Calculated properties

Formula & Symmetry & Case & Method & Remark & Result \\
\hline
CdMgAg$_4$La$_2$ & P4/mmm, #123 & - & DFT (PBE) & - & density of electronic states g(E) within roughly 0.2 eV on either side of the Fermi level 0.969 states/eV per atom \\
CuNiO4 & - & sheet, +3% biaxial strain in its plane & DFT-LDA & - & density of electronic states g(E) within roughly 0.2 eV on either side of the Fermi level 0.697 states/eV per atom; highest spin moment of any atom 0.000 Bohr magnetons \\
AuLi & Pm-3m & on the lattice of AuMg & MS2 & - & density of electronic states g(E) within roughly 0.2 eV on either side of the Fermi level 0.228 states/eV per atom; mean magnitude of the group velocity on the Fermi surface 11.28 10⁵ m/s \\
HgZnAu$_2$Ca$_3$Sr$_3$ & Amm2, #38 & +1.2% (001) biaxial strain & DFT-LDA & doubtful & density of electronic states g(E) within roughly 0.2 eV on either side of the Fermi level 0.572 states/eV per atom \\
InCa$_3$ & Fm$\bar{3}$m, #225 & - & SCAN & - & density of electronic states g(E) within roughly 0.2 eV on either side of the Fermi level 0.685 states/eV per atom; mean magnitude of the group velocity on the Fermi surface 4.273 10⁵ m/s \\
Ru3Ni & Pmmm & - & DFT (PBE) & - & density of electronic states g(E) within roughly 0.2 eV on either side of the Fermi level 1.211 states/eV per atom; mean magnitude of the group velocity on the Fermi surface 3.774 10⁵ m/s \\
Nb$_3$TaC$_2$N$_2$ & C2/m, #12 & (100) in-plane biaxial strain of +4.5%, no out-of-plane cell relaxation & AM05 & - & density of electronic states g(E) within roughly 0.2 eV on either side of the Fermi level 0.392 states/eV per atom; total energy per atom referenced to zero strain 91.96 meV per atom; average in-plane stress (tensile positive) 27.38 GPa \\
B2 RuTi & Pm$\bar{3}$m, #221 & - & DFT (PBEsol) & - & density of electronic states g(E) within roughly 0.2 eV on either side of the Fermi level 0.269 states/eV per atom; G$_{Hill}$ 117.7 GPa; Hill-averaged Young's modulus 302.5 GPa; C11 451.4 GPa; C12 126.7 GPa; C44 94.66 GPa \\